First-principles data

Calculations on the (110) facet of SnInAu [F-43m] (4.7 Å film) with DFT (LDA) (remark: doubtful) yield a density of states within about 0.2 eV of the Fermi level of 0.581 states/eV per atom. With GW (G0W0 from r2SCAN), we obtain for AlGa4In2ScAs8 [Pm] a calculated band gap of 0.97 eV.